Formula & System & Method & Remark & Result \\
\hline
polar o-Hf$_{0.5}$Zr$_{0.5}$O$_2$ with 3.12% of the cations replaced by Ba and 1.56% of the O sites left vacant as compensation & (111) layer biaxially strained by +3%, one Zr$_{16}$Hf$_{15}$BaO$_{63}$ quasirandom cell, no configurational averaging & r2SCAN+rVV10 & - & mean Born effective charge of Ba 2.82 e; mean Born effective charge of Hf 5.24 e; mean Born effective charge of Zr 5.29 e; mean Born effective charge of O -2.64 e \\
Ba-doped m-HfO$_2$ (P21/c), 3.12 cat% Ba, with 1.56% compensating O vacancies & on a (111) polar-phase template at 0% epitaxial strain, in its own energetically favored orientation, one Hf$_{31}$BaO$_{63}$ quasirandom configuration & r2SCAN+rVV10 & the monoclinic phase is strongly distorted & mean Born effective charge of Ba 2.89 e; mean Born effective charge of Hf 5.17 e; mean Born effective charge of O -2.59 e \\
tetragonal (P42/nmc) Hf0.5Zr0.5O2 with Ba on 6.25% of the cation sites and compensating vacancies on 3.12% of the O sites & clamped to the polar phase's (111) plane at +2% biaxial strain, in its own lowest orientation, one quasi-random Hf15Zr15Ba2O62 cell & r2SCAN+rVV10 & the tetragonal cell is distorted, and is tetragonal only on average & mean Born effective charge of Ba 2.84 e; mean Born effective charge of Hf 5.23 e; mean Born effective charge of Zr 5.29 e; mean Born effective charge of O -2.64 e \\
Ba-doped m-ZrO$_2$ (P21/c), 6.25 cat% Ba, with 3.12% compensating O vacancies & on a (001) polar-phase template at 0% epitaxial strain, in its own energetically favored orientation, one Zr$_{30}$Ba$_2$O$_{62}$ quasirandom configuration & r2SCAN+rVV10 & - & mean Born effective charge of Ba 2.88 e; mean Born effective charge of Zr 5.26 e; mean Born effective charge of O -2.64 e \\
Ba-doped m-Hf$_{0.75}$Zr$_{0.25}$O$_2$ (P21/c), 3.12 cat% Ba, with 1.56% compensating O vacancies & zero external stress, random alloy modelled by one Hf$_{23}$Zr$_8$BaO$_{63}$ SQS & r2SCAN+rVV10 & - & mean Born effective charge of Ba 2.88 e; mean Born effective charge of Hf 5.15 e; mean Born effective charge of Zr 5.21 e; mean Born effective charge of O -2.59 e \\